Calculated properties

| Crystal | Space group | System | Method | Remark | Result |
|---|---|---|---|---|---|
| ZrCl$_3$F···HF precursor complex on the gas-phase protolysis pathway to ZrCl$_2$F$_2$ + HCl | - | in the singlet electronic state | r²SCAN-D4//ωB97X-D3(BJ) | not checked against measurements | enthalpy at 298 K relative to the separated reactants -33.4 kJ/mol |
| F-43m phase of GaP with Se-for-P substitution at 6.25% of the P positions (doping level 1.5×10²¹ cm⁻³) | - | periodic neutral impurities, r2SCAN lattice of the undoped host | r2SCAN | not checked against measurements; rough, as the carriers share unlike valleys | mean linear lattice strain if the cell were freed 0.303 %; linear lattice strain per dopant density 1.97 Å³; calculated change in the band gap from the dopants' lattice strain alone 0.015 eV |
| pristine m-ZrO$_2$(001) | - | ordered monolayer of the carboxylic acid C9H18O2 (R-COOH → RCOO* + H*, R = octyl, H* on a surface anion), 2.48 molecules/nm², 2 per cell | optB88-vdW on rev-vdW-DF2 geometries | this kind of calculation missed its lab check; such changes were mostly too negative; the surface may rebuild to a lower form; includes a rearrangement of the surface | change in work function on coating (the step in the vacuum level, with no band bending) -1.42 eV |
| gas-phase dissociation InCl(NMe2)2⁺ → InCl(NMe2) + NMe2⁺ (rearranged) | - | - | ωB97M-V//ωB97X-D3(BJ) | not checked against measurements | dissociation energy at 0 K 0.41 eV |
| reaction MoH2Cp2(g) + 2 SiH4(g) → MoSi2(s) + 10/3 CH3CCH(g) + 10/3 H2(g) | - | - | RPBE//rev-vdW-DF2 | this method missed its lab check, putting depositions too far uphill | electronic reaction energy 2.04 eV; reaction free energy with each gas at 1 bar (200 °C) -0.76 eV; reaction free energy with each gas at 1 bar (300 °C) -1.33 eV; reaction free energy with each gas at 1 bar (400 °C) -1.90 eV |
| amorphous Ga2O3 | - | reaction Ga-O + H2 → Ga-H + H-O of one molecule with one Ga-O bond, at one 1.84 Å bond picked as typical, with the attacked Ga bonded to 5 O, and the leaving O to 3 Ga at angles of 99° and 129° to the bond | rev-vdW-DF2 on r²SCAN+rVV10 geometries | barely checked against measurements; a learned potential made the glass; other bonds change too; probably about 0.2 eV too low, to judge by coupled cluster on molecules; the search is unsure in glasses with a metal; reducing the cations instead may be far more favourable; the attacked bond doesn't fully break | transition-state energy (relative to the free gas and the empty glass) 2.22 eV; activation barrier (from the molecule's lowest state beside the bond) 2.09 eV |
| In-Ga-O in the amorphous phase (In:Ga at. ratio 1:5) | - | Ga atom (bonded to 4 O; 3.53 Å from the defect) at interstitial H (charge +1; as a hydroxyl; nearest metals Ga at 2.3 Å, Ga at 2.5 Å, Ga at 2.6 Å, Ga at 2.7 Å and Ga at 2.9 Å) | r2SCAN | such values missed their lab check; a learned potential made the glass; the sign means little, as η is near 1 | quadrupole coupling C_Q of ⁷¹Ga 11.9 MHz; field-gradient asymmetry η 0.91 |
| In-Zn-O in the amorphous phase (In:Zn at. ratio 1:2) | - | O atom (bonded to 1 In and 3 Zn; 2.87 Å from the defect) at an O vacancy holding one H (charge +1; as H on metal; the missing O was bonded to 3 In and 2 Zn; nearest metals Zn at 1.9 Å, In at 2.1 Å, In at 2.5 Å, In at 2.7 Å and Zn at 2.7 Å) | LAK on r²SCAN geometries | such values missed their lab check; a learned potential made the glass | quadrupole coupling C_Q of ¹⁷O 1.90 MHz |
| elementary step Al(CH$_3$O)(CH$_3$)* → Al(CH$_3$O)* + CH$_3$* on the Al-terminated D0₂₃-ZrAl$_3$(110) slab | - | - | r²SCAN+rVV10//rev-vdW-DF2 | this method puts whole depositions too far uphill | reaction energy (each species adsorbed separately) 0.82 eV |
| bare wurtzite ZnO(10-10) | - | reaction H2 → H* + H* (dissociative adsorption), 1.34 nm² supercell | r²SCAN+rVV10 | - | highest occupied level of the slab (before the step, relative to vacuum) -5.91 eV; lowest unoccupied level of the slab (before the step, relative to vacuum) -4.68 eV; change in the cell's outward dipole (at the transition state, from the surface before the step) 0.06 e Å |
| adsorbed tin cluster of 5 atoms on single-layer MoTe$_2$ | - | no reaction with the surface | r²SCAN+rVV10 | this method missed its lab check | energy of the heaped or upright form less the flat-lying form -0.74 eV |
| F-terminated Si$_{0.5}$Ge$_{0.5}$(100)-(2×1) with one F per dimer atom | - | etch step (*Si)2SiF2 + F2(g) → (*Si)SiF3 + *SiF (F2 breaking the Si-Si back bond; once the site has reacted with 1 F2), target Si starting with two Si–F bonds (1.59, 1.59 Å) and two Si–Si bonds (2.33, 2.34 Å), 2.34 Å bond severed, in-plane cell area 1.22 nm² | HSE06-D3(BJ)//r²SCAN+rVV10 | its k-points omit Γ, so the gap may be too wide; one random arrangement of the alloy | calculated gap of the thin slab with its surface states (before the step) 1.91 eV; highest occupied level of the slab (before the step, relative to vacuum) -7.36 eV; lowest unoccupied level of the slab (before the step, relative to vacuum) -5.45 eV; calculated gap of the thin slab with its surface states (after the step, with any gaseous product gone) 2.07 eV; highest occupied level of the slab (after the step, with any gaseous product gone, relative to vacuum) -7.44 eV; lowest unoccupied level of the slab (after the step, with any gaseous product gone, relative to vacuum) -5.37 eV |
| freestanding (101)-oriented Hf$_{0.5}$Zr$_{0.5}$O$_2$ thin film 8 cation layers thick, cut from the ferroelectric orthorhombic Pca2_1 phase | - | polar axis: c, ordering: alternate Hf and Zr planes, cell area: 37 Å², adsorbed per face: 3 H$_2$O/cell, positive-to-negative face transfer: 1 H⁺/cell | one-shot HSE06 on r²SCAN+rVV10 orbitals and geometries | not checked against measurements; the bare film is only metastable | energy change from the bare film (per cell, taking up H2O, negative if favorable) -8.415 eV |
| CoSi | P213 | free-standing 1.75 nm thick (100) film, 32 atomic layers, both faces Co/Si-terminated and cut 0.87 Å above the next Co/Si layer, with 5.2 O atoms/nm² adsorbed in an ordered layer on the top face, 300 K, current along the more conductive in-plane <100> axis, by projection on atomic spheres | r2SCAN | magnetic here, unlike the bulk, perhaps spuriously | share of the ballistic conductance (layer 18 from the top, Si) 0.2 %; share of the ballistic conductance (layer 19 from the top, Si) 0.2 %; share of the ballistic conductance (layer 20 from the top, Co) 3.9 %; share of the ballistic conductance (layer 21 from the top, Co) 5.0 %; share of the ballistic conductance (layer 22 from the top, Si) 0.3 %; share of the ballistic conductance (layer 23 from the top, Si) 0.4 % |
| isolated Rh adatom at the B-type step (triangular microfacet) on Ir(111) | - | - | r²SCAN+rVV10 | this method missed its lab check on barriers | Ehrlich-Schwoebel barrier by a hop (descent saddle less terrace saddle) 0.108 eV; Ehrlich-Schwoebel barrier by exchange (descent saddle less terrace saddle) 0.418 eV |
| Si$_4$O$_5$N$_2$ on (001) silicon | - | Si atom (bonded to 1 H at 1.50 Å and 3 Si at 2.32 to 2.36 Å; 4.6 Å from the defect's centre; 0.9 Å into the Si from the interface) at interstitial H (charge +1; 1.3 Å into the Si from the interface) in a stack | r²SCAN ΔSCF on HSE06 geometries | atoms' shifts narrowly missed their lab check; one small model of the interface; the frozen core made Si's shifts 12% too large in test molecules | core-level Si 2p binding-energy shift (relative to the mean line inside the Si without the defect) 0.24 eV |
| initially bare bixbyite Y2O3(111), after replacing 6.2 O per nm² by S | - | reaction O(surface) + H2S(g) → S(surface) + H2O(g), 1.94 nm² cell | r²SCAN+rVV10 | not checked against measurements; a rebuilt layer, which a real surface needn't reach | mean reaction energy (from zero up to this coverage) 0.08 eV; mean reaction energy (from 4.6 per nm² up to this coverage) 0.23 eV |
| aqueous etching of the Si-P bond in a Si(OH)$_3$-PH$_2$ cluster modelling P-doped silicon by anionic OH⁻ | - | 3 extra explicit H2O, [etchant] = 1 M, associative pathway | DLPNO-CCSD(T)/CBS//B3LYP-D4 plus ωB97M-V/SMD solvation | this method missed its lab check; in ωB97M-V/SMD it lies below a neighboring minimum, so is no barrier from that side | Gibbs energy of the second transition state relative to the separated reactants (Si-P breaks, 25 °C) 4.4 kJ/mol |
| 2H-WSe$_2$ | - | H–Re complex ($\mathrm{H_{i}}$–$\mathrm{Re_{W}}$), 2H polytype, at the measured lattice, charge 0, C2v symmetry, local vibrational mode: the 3rd highest of 3, a bend or wag of H across its bonds to W and W | RPBE | - | harmonic wavenumber 826 cm-1 |
| Zn-Hf co-doped h-BN-like GaN (16.7% Zn, 16.7% Hf of cation sites), constrained to be planar | - | pinned to the wurtzite polymorph's (0001) surface mesh, biaxial in-plane strain of -2%, cation disorder from a single Ga$_{32}$Zn$_8$Hf$_8$N$_{48}$ SQS | r²SCAN+rVV10 | - | mean Bader charge of Ga 1.67 e; mean Bader charge of Zn 1.09 e; mean Bader charge of Hf 2.35 e; mean Bader charge of N -1.68 e |
| protolytic elimination of HF from RuOF$_3$I + HI to form RuOF$_2$I$_2$ in the gas phase | - | - | transition-state theory with Eckart tunneling on r²SCAN-D4//ωB97X-D3(BJ) | the same calculation in ωB97M-V missed its lab check on rates | log10 of the rate constant in cm³ molecule⁻¹ s⁻¹ (100 °C, high-pressure limit) -16.1; log10 of the rate constant in cm³ molecule⁻¹ s⁻¹ (200 °C, high-pressure limit) -15.6; log10 of the rate constant in cm³ molecule⁻¹ s⁻¹ (300 °C, high-pressure limit) -15.3; log10 of the rate constant in cm³ molecule⁻¹ s⁻¹ (400 °C, high-pressure limit) -15.0 |
| diffusion of the pair of substitutional Ge and a vacancy on Ru sites along the Σ3 (112)[1-10] symmetric tilt grain boundary in CsCl-type RuAl | - | - | PBEsol | not checked against measurements; the defect's lowest form includes an antisite, and might come apart | segregation energy from the same defect in bulk RuAl (negative if bound) -1.08 eV |
| a-In–Ga–Zn–O with cation ratio In:Ga:Zn = 4:1:1 | - | Ga atom (bonded to 4 O; 3.86 Å from the defect) at an O vacancy holding one H (charge +1; as H on metal; the missing O was bonded to 3 In; nearest metals In at 2.1 Å, In at 2.2 Å, In at 2.9 Å, In at 3.7 Å and In at 3.7 Å) | LAK on r²SCAN geometries | such values missed their lab check; a learned potential made the glass | quadrupole coupling C_Q of ⁷¹Ga 21.9 MHz |
| single CO on free-standing 1L h-BN (one molecule) with a 13-atom vacancy of the three hexagons about one B, each of the 9 rim atoms bonded to one H | - | - | HSE06-D3(BJ) on r²SCAN+rVV10 geometries | r2SCAN+rVV10 missed its lab check on the few such cases measured | adsorption energy (in its physisorption well, negative if bound) -0.150 eV |
| gaseous SiH2(C2H4) | - | name: (ethylene)dihydridosilicon | binary-encounter-Bethe (BEB) theory on G0W0 levels//ωB97X-D3(BJ) | not checked against measurements | total electron-impact ionization cross section at 70 eV 10.1 Å²; total electron-impact ionization cross section at 100 eV 9.55 Å²; total electron-impact ionization cross section at 200 eV 7.25 Å²; total electron-impact ionization cross section at 500 eV 4.11 Å²; total electron-impact ionization cross section at 1000 eV 2.45 Å² |
| F-43m phase of GaAs with Ca-for-Ga substitution at 6.25% of the Ga positions (doping level 1.4×10²¹ cm⁻³) | - | periodic dopants in the neutral charge state, lattice vectors of the r2SCAN-relaxed undoped host, spin-orbit effects omitted | LAK on r²SCAN geometries | not checked against measurements | spectral weight kept by the unfolded band (at the Fermi surface) 60 %; share of the band on Ca (at the Fermi surface) 5.5 %; share of the band on the replaced atom before doping (at the Fermi surface) 1.8 % |
| rutile SnO$_2$ | - | Fe dopant on a Sn site, defect charge -1, spin moment 5 μ$_B$, concentration 1·10²⁰ cm⁻³, RTA solution at T = 300 K, neglecting scattering by free electrons and holes | HSE06 (partly with r²SCAN force constants) + T-matrix and Boltzmann transport | the same calculation in r2SCAN missed its lab check on dopants that give free carriers; the defect's scattering is probably a little low; leaves out scattering by the defect's spin or reorientation | phonon frequency (below which 50% of the heat is carried) 2.9 THz; phonon mean free path (below which 50% of the heat is carried) 81 nm |
| the reaction TiCpCl3* → Ti(cyclo[CCHCHCHCH])Cl3* + H* on Si-terminated C54-TiSi2(111) precovered with 13.9 H per nm² | - | 1.36 nm² cell | harmonic transition-state theory on RPBE//rev-vdW-DF2 | the surface itself rearranges; the layer rearranges into a higher form than its reference, and a lower one may exist; may include a further rebuilding of the surface; no saddle was found on the path; may be too fast, as any rise to the separated fragments isn't counted; the reactant is unbound in this method, so this means little | log10 of the forward rate constant in s⁻¹ (200 °C) -5.4; log10 of the forward rate constant in s⁻¹ (300 °C) -2.2; log10 of the forward rate constant in s⁻¹ (400 °C) 0.0 |
| Al$_2$O$_3$/Al$_{0.25}$Ga$_{0.75}$N(0001) interface with a nearby aluminum vacancy | - | d = 6.0 Å from interface 1 into Al$_{0.25}$Ga$_{0.75}$N, (0001) Ga-face of Al$_{0.25}$Ga$_{0.75}$N abutting Al$_2$O$_3$, NN: 4 N | r2SCAN | one site in one model; the defect moves or rebonds away from this site; the same calculation in HSE06 missed its lab check | transition level above valence band of Al0.25Ga0.75N (+3/0) 0.35 eV |
| gaseous RhCl5 | - | - | PBE0-D3(BJ)//ωB97X-D3(BJ) | the singlet is spin-contaminated, so the true gap may be twice this | energy of the singlet relative to the triplet 5.1 kJ/mol |
| [Co(H$_2$PO$_4$)$_2$(H$_2$O)$_4$]+ in water | - | octahedral, singlet, ligand bound by 2 phosphoryl O, protonated at phosphoryl O ×4; ligand, in any protonation state: phosphate | B3LYP-D4/C-PCM with no outer waters | - | shortest bond length from Co to the ligand's phosphoryl O 1.889 Å; longest bond length from Co to the ligand's phosphoryl O 1.894 Å; shortest bond length from Co to water 1.922 Å; longest bond length from Co to water 1.935 Å |
| gaseous InMe(CF3) | - | name: methyl(trifluoromethyl)indium | G0W0@ωB97X-D3(BJ)//ωB97X-D3(BJ) | not checked against measurements | binding energy of occupied level 1 (counted from the highest, with levels of like energy grouped) 8.0 eV; binding energy of occupied level 2 (counted from the highest, with levels of like energy grouped) 9.7 eV; binding energy of occupied level 3 (counted from the highest, with levels of like energy grouped) 10.4 eV; binding energy of occupied level 4 (counted from the highest, with levels of like energy grouped) 12.6 eV; binding energy of occupied level 5 (counted from the highest, with levels of like energy grouped) 13.3 eV; binding energy of occupied level 6 (counted from the highest, with levels of like energy grouped) 14.4 eV |